In2Ga3Ge [Pm] / PBEsol / mass density 6.904 g/cm³ / nearest-neighbor distance averaged over all atoms 2.891 angstrom / mean nearest-neighbour (NN) distance of gallium for a coordination number of 13 3.115 angstrom / mean nearest-neighbour (NN) distance of germanium for a coordination number of 13 3.116 angstrom